First-principles data

formula, symmetry, method, remark, E_form [eV per atom]
cubic LiIn2AlCl6, "Fm-3m, No. 225", HSE06, -, -1.36
hexagonal SrZnAg, "P-6m2, No. 187", LDA, -, -0.26
tetragonal Sr2ScAgF8, "I4/mmm, No. 139", MS0, -, -3.47
tetragonal Cd2ZnSe2Te, "I-4m2, No. 119", r2SCAN+SOC, -, -0.68
orthorhombic HfTa3C4, "Cmmm, No. 65", PBEsol, -, -0.79
monoclinic Pd5Sn, "C2/m, No. 12", r2SCAN-L, -, -0.34
rhombohedral GaGeSb, "R-3m, No. 166", SG4, -, 0.03
monoclinic SrCa2PbTeSe3, "Pm, No. 6", r2SCAN-L, -, -1.73
tetragonal NbMoSi4, "P4/mmm, No. 123", SCAN+rVV10, -, -0.45
trigonal TaNb2VN4, "P3m1, No. 156", HSE06, doubtful: it includes the strain energy of another functional's geometry, -1.24
tetragonal HfTiSi, "P4/nmm, No. 129", r2SCAN+SOC, -, -0.78
TiAgZnGa, Pmmm, PBEsol, -, -0.23
monoclinic Ga4AlP3NSb, "Cm, No. 8", PBEsol, -, -0.29
rhombohedral InAl3P2Sb2, "R3m, No. 160", AM05, -, -0.19
HfTiSe4, C2/c, TPSS, doubtful: it includes the strain energy of another functional's geometry, -1.27
tetragonal RbKCa2Sb2, "P4mm, No. 99", PBEsol, -, -0.80
tetragonal copper cadmium germanium sulfide, "I-42m, No. 121", vdW-DF3-opt1, -, -0.50
orthorhombic ZnNiO2, "Pmmm, No. 47", N12, -, -0.97
orthorhombic Hf4N3O, "Cmmm, No. 65", r²SCAN, -, -1.99
orthorhombic Ta3NbRu6, "Amm2, No. 38", PBEsol, -, -0.18
cubic ScNbCr4, "F-43m, No. 216", MS-B86bl, -, 0.15
monoclinic GeSO, "Cm, No. 8", r2SCAN+rVV10, -, -0.91
tetragonal MgAc2O4, "I4/mmm, No. 139", LDA, -, -3.55
orthorhombic Au4AgSn3, "Pmm2, No. 25", optPBE-vdW, -, -0.10